Mo2Zr Laves phase, r2SCAN structure; r²SCAN with spin–orbit coupling + Boltzmann transport with a constant mean free path (remark: not checked against measurements); Δρ_⊥/ρ_0 (orbital, averaged over three axes, Bλ = 100 T·nm): 0.51 %; Δρ_⊥/ρ_0 (orbital, averaged over three axes, Bλ = 1000 T·nm): 23 %; orbital Δρ_∥/ρ_0 averaged over three axes at Bℓ = 100 T·nm: 0.12 %; orbital Δρ_∥/ρ_0 averaged over three axes at Bℓ = 1000 T·nm: 4.5 %
Bi2Pt3S2 in I2_13, #199, r2SCAN structure; r²SCAN with spin–orbit coupling + Boltzmann transport with a constant mean free path (remark: not checked against measurements); Δρ_⊥/ρ_0 (orbital, averaged over three axes, Bλ = 100 T·nm): 1.7 %; Δρ_⊥/ρ_0 (orbital, averaged over three axes, Bλ = 1000 T·nm): 55 %; orbital Δρ_∥/ρ_0 averaged over three axes at Bℓ = 100 T·nm: 1.3 %; orbital Δρ_∥/ρ_0 averaged over three axes at Bℓ = 1000 T·nm: 25 %